Formula; Case; Functional; Remark; Result
Hf_Si close to the HfO2–Si(001) interface; 1.3 Å into the Si from interface 2, the lower (001) face of Si against HfO2, at a site bonded to 4 Si; HISS; "one site in one model; includes a wider rearrangement of the stack"; effective electron correlation energy, U_eff, of the defect in charge state -1 -0.10 eV
an O vacancy near the interface of monoclinic ZrO2(001) on amorphous SiO2; 1.8 Å into the monoclinic ZrO2 from interface 2, at a site bonded to 3 Zr; TASK; "one site in one model; the same calculation in HSE06 missed its lab check"; "effective electron correlation energy, U_eff, of the defect in charge state 0 0.95 eV; effective electron correlation energy, U_eff, of the defect in charge state -1 0.02 eV"
interstitial O in non-crystalline In-Ga oxide of metal ratio In:Ga = 1:1; site hosting a peroxo group at defect charge 0, one O having Ga and In neighbors at 1.94 and 2.27 Å respectively, its partner two Ga at 1.89 and 2.07 Å; r2SCAN; "a learned potential made the glass; not checked against measurements, and a related check on crystals missed; a single hole may be bound too weakly; one site in one model"; effective correlation energy U_eff -0.63 eV
interstitial-type O defect near the interface of an orthorhombic HfO2(100) layer on non-crystalline SiO2; on the a-SiO2 side, 1.2 Å from interface 1, bonds: 2 O at charge +2, 1 Hf and 1 Si at charge -2; HSE06; "one site in one model; includes a wider rearrangement of the stack; the defect moves or rebonds away from this site; its depth differs with its charge; this method missed its lab check"; "effective electron correlation energy, U_eff, of the defect in charge state +1 1.02 eV; effective electron correlation energy, U_eff, of the defect in charge state 0 0.95 eV"